Calculated properties

When an S atom (bonded to H and C, and to Al of the surface) of intact adsorbed EtSH on amorphous Al$_2$O$_3$ with 7.2 OH groups/nm² (coverage 0.90 per nm²) is calculated with PBEsol ΔSCF on r2SCAN+rVV10 geometries (remark: not checked against measurements; one small patch, and a learned potential made the glass; the surface is metastable, as it has a lower form), the ΔBE(S 2p3/2) vs. S bonded to H and C in EtSH(g) is 0.14 eV.
We ran RPBE ΔSCF on r2SCAN+rVV10 geometries on an S atom (bonded to 2 H, and to Ru of the surface) of intact adsorbed H2S on Ru(0001), with a quarter layer of O in hcp hollows (2×2) (coverage 0.99 per nm²) (remark: not checked against measurements) and found that its S 2p3/2 chemical shift from sulfur bonded to 2 H in the free H$_2$S molecule, vacuum-referenced by adding the adsorbate-free surface's work function is -1.42 eV.
We ran PBEsol ΔSCF on r2SCAN+rVV10 geometries on an S atom (in C6H5S; bonded to C, and to 3 Mo of the surface) of reacted PhSH (split into C6H5S (on Mo) and H (on Mo)) on Mo(110) (clean surface) (coverage 0.89 per nm²) (remark: not checked against measurements; other products may be lower) and found that its core-level S 2p3/2 binding-energy shift (relative to S bonded to H and C in gaseous PhSH, after adding the adsorbate-free surface's work function) is -1.78 eV.
We ran PBEsol ΔSCF on r2SCAN+rVV10 geometries on an S atom (bonded to 2 C, and to Ru and Al of the surface) of intact adsorbed thiophene on bare (110) face of RuAl (coverage 1.00 per nm²) (remark: not checked against measurements; at best metastable, as a reacted form is lower) and found that its core-level S 2p3/2 binding-energy shift (relative to S bonded to 2 C in gaseous thiophene, after adding the adsorbate-free surface's work function) is -1.91 eV.